GGA-PBE run on SiGe (Pmma), (100) surface, 9.9 Å film, hydrogen-capped finished: surface energy referenced to the bulk and molecular H2 = 0.231 J/m²